compound  space group  case  method  remark  surface formation energy [J m⁻²]
La6GeTe3S2(010) surface  No. 12  19.3 Å film  HSE06 hybrid DFT  doubtful: it includes the strain energy of another functional's geometry  0.77
RuPtP(110) surface  No. 216  3.9 Å film  PET-MAD-S 1.6 (machine-learned potential)  -  1.88
CoPd2(001) surface  No. 139  11.1 Å film  MACE-MPA-0 (machine-learned potential)  -  1.35
NbCo6Al5(010) surface  No. 65  6.1 Å film  r2SCAN meta-GGA  doubtful: it includes the strain energy of another functional's geometry  2.15
MgIr4  I4/m  (110) surface, 17.2 Å film  HSE06 hybrid DFT  doubtful: it includes the strain energy of another functional's geometry  3.31
MgRhCuSn(110) surface  No. 216  11.1 Å film  DFT (PBEsol)  -  1.07
RhInBi  F-43m  (110) surface, 11.4 Å film  MACE-MPA-0 (machine-learned potential)  -  0.58
In2Te(010) surface  No. 63  12.9 Å film  DFT (PBEsol)  -  0.36
CaIrPtSi2  P4/nmm  (100) surface, 8.2 Å film  PET-OMAD-S (machine-learned potential)  -  1.52
YCuIn(10-10) surface  No. 189  6.4 Å film  DFT-LDA  doubtful: it includes the strain energy of another functional's geometry  1.58
VNiSi  Pnma  (010) surface, 5.3 Å film  BEEF-vdW  doubtful: it includes the strain energy of another functional's geometry  2.65
TiTcCoSn(110) surface  No. 216  4.3 Å film  AM05  doubtful: it includes the strain energy of another functional's geometry  2.07
ZnGeN2(11-20) surface  No. 160  9.6 Å film  DFT (PBEsol)  -  1.32
Mg5CdS6(010) surface  No. 12  11.1 Å film  DFT (PBEsol)  -  0.97
Cs2SnBrI3  Immm  (100) surface, 11.5 Å film  AM05  doubtful: it includes the strain energy of another functional's geometry  0.07
TaWN(100) surface  No. 129  4.6 Å film  HSE12s  doubtful: it includes the strain energy of another functional's geometry  3.72
Rb2K2CdP2(11-20) surface  No. 166  11.6 Å film  SG4  doubtful: it includes the strain energy of another functional's geometry  0.23
SrAuCuGe2  I-4m2  (100) surface, 4.3 Å film  HSEsol  doubtful: it includes the strain energy of another functional's geometry  0.98
RuAl6Si2(10-10) surface  No. 189  17.5 Å film  PET-OMAD-S (machine-learned potential)  -  1.00
CuNiSbS3  P212121  (010) surface, 11.1 Å film  vdW-DF2  doubtful: it includes the strain energy of another functional's geometry  0.50
Ti3Cr2N5(001) surface  No. 71  7.3 Å film  MS-PBEl  doubtful: it includes the strain energy of another functional's geometry  2.68
ordered Mg0.2Zn0.8Se0.8Te0.2(010) surface  No. 44  8.2 Å film  r2SCAN meta-GGA  -  0.40
Ta5Cr  Cmmm  (100) surface, 9.2 Å film  HSE06 hybrid DFT  doubtful: it includes the strain energy of another functional's geometry  2.61
scheelite ScVO4(001) surface  -  10.6 Å film  r2SCAN+D3(BJ)-ATM  -  0.86